DFT results

We ran transition-state theory on r2SCAN+rVV10 on the reaction Si-CH3 + HF → Si-F + CH4 of one molecule with one Si-CH3 bond in p-OSG (SiCOH) with 2 CH3 per 3 Si (cell composition Si₂₇C₁₈O₄₅H₅₄) (at one 1.84 Å bond picked for a low transition state, with the attacked Si bonded to O at 1.62, O at 1.62, O at 1.63 and C at 1.84 Å, and the leaving C to H at 1.09, H at 1.09, H at 1.10 and Si at 1.84 Å at angles of 110°, 111° and 111° to the bond) (remark: not checked against measurements; the glass is a bond-switching model; no tunnelling or back reaction) and found that its log10 of the pre-exponential factor in s⁻¹ at 900 °C, including the zero-point contribution is 12.4.
When the reaction Si-N + H2O → Si-OH + H-N of one molecule with one Si-N bond in silicon-rich a-SiN:H ([H] = 13 at.%, cell composition Si₅₂N₅₆H₁₆) (at one 1.75 Å bond picked for a low transition state, with the attacked Si bonded to 3 N and 1 Si, and the leaving N to 1 H and 2 Si at angles of 109° and 123° to the bond) is calculated with transition-state theory on r2SCAN+rVV10 (remark: not checked against measurements; the glass is a bond-switching model; the attacked bond doesn't fully break; no tunnelling or back reaction), the log10 of the pre-exponential factor in s⁻¹ at 25 °C, including the zero-point contribution is 12.2, the log10 of the first-order rate constant in s⁻¹ at 400 °C for a molecule adjacent to the bond is 7.2, the log10 of the number of reactions per bond per second at 400 °C when equilibrated with the gas at 1 bar is 4.9, the log10 of the pre-exponential factor in s⁻¹ at 400 °C, including the zero-point contribution is 11.3, the log10 of the first-order rate constant in s⁻¹ at 900 °C for a molecule adjacent to the bond is 8.7 and the log10 of the number of reactions per bond per second at 900 °C when equilibrated with the gas at 1 bar is 5.0.
When the reaction Si-C + NH3 → Si-NH2 + H-C of one molecule with one Si-C bond in amorphous hydrogenated silicon carbide (a-SiC:H) containing 42 at.% hydrogen (Si₄₀C₄₄H₆₀ model) (at a representative 1.88 Å Si–C bond, with the attacked Si coordinated by 4 C, and the leaving C by 2 H and 2 Si at 107°, 108° and 111° to that bond) is calculated with transition-state theory on r2SCAN+rVV10 (remark: not checked against measurements; the glass is a bond-switching model; no tunnelling or back reaction), the log10 of the pre-exponential factor in s⁻¹ at 25 °C, including the zero-point contribution is 10.9, the log10 of the first-order rate constant in s⁻¹ at 400 °C for a molecule adjacent to the bond is -17.9, the log10 of the number of reactions per bond per second at 400 °C when equilibrated with the gas at 1 bar is -21.5, the log10 of the pre-exponential factor in s⁻¹ at 400 °C, including the zero-point contribution is 11.0, the log10 of the first-order rate constant in s⁻¹ at 900 °C for a molecule adjacent to the bond is -5.6 and the log10 of the number of reactions per bond per second at 900 °C when equilibrated with the gas at 1 bar is -9.9.
We ran transition-state theory on r2SCAN+rVV10 on the reaction P=O + HF → P(F)-OH of one molecule with one P=O bond in borophosphosilicate glass (Si₂₈B₆P₄O₇₅, B:P:Si = 3:2:14) (one site chosen for a low-lying TS, bond length 1.45 Å, attacked P neighbors: 4 O, double-bond O neighbors: 1 P) (remark: not checked against measurements; the glass is a bond-switching model; other bonds change too; the highest of 2 saddles; rough, as the saddle's unstable mode wasn't resolved; a higher saddle may lie on the way; no tunnelling or back reaction) and found that its log10 of the pre-exponential factor in s⁻¹ at 900 °C, including the zero-point contribution is 12.5.
We ran transition-state theory on r2SCAN+rVV10 on the reaction Si-F + H2O → Si-OH + HF of one molecule with one Si-F bond in amorphous Si₃₆F₈O₆₈ representing fluorosilicate glass (SiOF) with 7 at.% F (at one typical bond of length 1.58 Å, where the Si under attack is bound to F at 1.58 Å and three O at 1.60, 1.62 and 1.62 Å, and the departing F to 1 Si) (remark: not checked against measurements; the glass is a bond-switching model; no tunnelling or back reaction) and found that its log10 of the pre-exponential factor in s⁻¹ at 900 °C, including the zero-point contribution is 11.4.
When the reaction Si-N + HF → Si-F + H-N of one molecule with one Si-N bond in amorphous Si₄₆N₃₂C₂₆H₂₈ (SiCN:H, [H] = 21 at.%) (for one 1.79 Å Si–N linkage singled out for a low-lying reaction product, its attacked Si joined to 1 H and 3 N and its outgoing N bridging 3 Si at 89° and 120° to the linkage) is calculated with transition-state theory on r2SCAN+rVV10 (remark: not checked against measurements; the glass is a bond-switching model; the highest of 2 saddles; no tunnelling or back reaction), the log10 of the pre-exponential factor in s⁻¹ at 25 °C, including the zero-point contribution is 12.7, the log10 of the pre-exponential factor in s⁻¹ at 400 °C, including the zero-point contribution is 12.6 and the log10 of the pre-exponential factor in s⁻¹ at 900 °C, including the zero-point contribution is 12.6.
When the reaction Si-CH3 + NH3 → Si-NH2 + CH4 of one molecule with one Si-CH3 bond in organosilica glass (SiCOH) with equimolar CH3 and Si (model composition Si₂₂C₂₂O₃₃H₆₆) (one bond selected for low ETS, r = 1.84 Å, θ(Si–C–X) = 110°/111°/113°, nearest neighbors of attacked Si: 3 O and 1 C, of leaving C: 3 H and 1 Si) is calculated with transition-state theory on r2SCAN+rVV10 (remark: not checked against measurements; the glass is a bond-switching model; no tunnelling or back reaction), the log10 of the pre-exponential factor in s⁻¹ at 25 °C, including the zero-point contribution is 14.0, the log10 of the first-order rate constant in s⁻¹ at 400 °C for a molecule adjacent to the bond is -2.8, the log10 of the number of reactions per bond per second at 400 °C when equilibrated with the gas at 1 bar is -8.8, the log10 of the pre-exponential factor in s⁻¹ at 400 °C, including the zero-point contribution is 12.8, the log10 of the first-order rate constant in s⁻¹ at 900 °C for a molecule adjacent to the bond is 3.5 and the log10 of the number of reactions per bond per second at 900 °C when equilibrated with the gas at 1 bar is -2.5.
When the reaction Si-N + H2 → Si-H + H-N of one molecule with one Si-N bond in amorphous Si₃N₄ network (one bond selected for low ETS, r = 1.79 Å, CN(attacked Si) = 4 N, CN(leaving N) = 3 Si, θ(Si–N–Si) = 108° and 123° relative to the bond) is calculated with transition-state theory on r2SCAN+rVV10 (remark: not checked against measurements; a learned potential made the glass; other bonds change too; no tunnelling or back reaction), the log10 of the pre-exponential factor in s⁻¹ at 900 °C, including the zero-point contribution is 12.7.
We ran transition-state theory on r2SCAN+rVV10 on the reaction Si-N + H2S → Si-SH + H-N of one molecule with one Si-N bond in amorphous Si₃₆N₂₂C₂₈H₅₄ (SiCN:H, [H] = 39 at.%) (attack on Si with 2 N and 2 C neighbours at one 1.77 Å bond selected for a low-lying transition state, the departing N having 1 H and 2 Si neighbours at 116° and 118° to the bond) (remark: not checked against measurements; the glass is a bond-switching model; the highest of 2 saddles; the attacked bond doesn't fully break; a higher saddle may lie on the way; no tunnelling or back reaction) and found that its log10 of the pre-exponential factor in s⁻¹ at 25 °C, including the zero-point contribution is 10.7, its log10 of the first-order rate constant in s⁻¹ at 400 °C for a molecule adjacent to the bond is 7.1, its log10 of the number of reactions per bond per second at 400 °C when equilibrated with the gas at 1 bar is 3.2, its log10 of the pre-exponential factor in s⁻¹ at 400 °C, including the zero-point contribution is 11.3, its log10 of the first-order rate constant in s⁻¹ at 900 °C for a molecule adjacent to the bond is 9.0 and its log10 of the number of reactions per bond per second at 900 °C when equilibrated with the gas at 1 bar is 4.2.
We ran transition-state theory on r2SCAN+rVV10 on the reaction Si-C + HF → Si-F + H-C of one molecule with one Si-C bond in organosilicate glass (SiCOH) with CH2 as a quarter of its bridges (modelled as Si32C16O48H32) (at one 1.86 Å bond picked as typical, with the attacked Si bonded to 2 O and 2 C, and the leaving C to 2 H and 2 Si at angles of 108°, 110° and 118° to the bond) (remark: not checked against measurements; the glass is a bond-switching model; no tunnelling or back reaction) and found that its log10 of the pre-exponential factor in s⁻¹ at 25 °C, including the zero-point contribution is 13.7, its log10 of the first-order rate constant in s⁻¹ at 400 °C for a molecule adjacent to the bond is -2.5, its log10 of the number of reactions per bond per second at 400 °C when equilibrated with the gas at 1 bar is -5.4, its log10 of the pre-exponential factor in s⁻¹ at 400 °C, including the zero-point contribution is 12.8, its log10 of the first-order rate constant in s⁻¹ at 900 °C for a molecule adjacent to the bond is 3.7 and its log10 of the number of reactions per bond per second at 900 °C when equilibrated with the gas at 1 bar is -0.6.
When the reaction Si-O + HF → Si-F + H-O of one molecule with one Si-O bond in amorphous SiO2 of low density (at one 1.63 Å bond picked for a low product, with the attacked Si bonded to 4 O, and the leaving O to 2 Si at an angle of 160° to the bond) is calculated with transition-state theory on r2SCAN+rVV10 (remark: not checked against measurements; the glass is a bond-switching model; no tunnelling or back reaction), the log10 of the pre-exponential factor in s⁻¹ at 25 °C, including the zero-point contribution is 13.3, the log10 of the first-order rate constant in s⁻¹ at 400 °C for a molecule adjacent to the bond is 5.0, the log10 of the number of reactions per bond per second at 400 °C when equilibrated with the gas at 1 bar is 1.4, the log10 of the pre-exponential factor in s⁻¹ at 400 °C, including the zero-point contribution is 12.5, the log10 of the first-order rate constant in s⁻¹ at 900 °C for a molecule adjacent to the bond is 7.9 and the log10 of the number of reactions per bond per second at 900 °C when equilibrated with the gas at 1 bar is 3.2.
We ran transition-state theory on r2SCAN+rVV10 on the reaction Si-O + HCl → Si-Cl + H-O of one molecule with one Si-O bond in phosphosilicate glass (P/Si molar ratio 0.125, simulated as Si₃₂P₄O₇₄) (one site chosen for a low-lying TS, d(Si–O) = 1.63 Å, ∠Si–O–Si = 127°, 4 O on the attacked Si, 2 Si on the leaving O) (remark: not checked against measurements; the glass is a bond-switching model; rough, as the saddle's unstable mode wasn't resolved; no tunnelling or back reaction) and found that its log10 of the pre-exponential factor in s⁻¹ at 25 °C, including the zero-point contribution is 11.8, its log10 of the first-order rate constant in s⁻¹ at 400 °C for a molecule adjacent to the bond is 4.6, its log10 of the number of reactions per bond per second at 400 °C when equilibrated with the gas at 1 bar is 0.5, its log10 of the pre-exponential factor in s⁻¹ at 400 °C, including the zero-point contribution is 11.7, its log10 of the first-order rate constant in s⁻¹ at 900 °C for a molecule adjacent to the bond is 7.5 and its log10 of the number of reactions per bond per second at 900 °C when equilibrated with the gas at 1 bar is 2.6.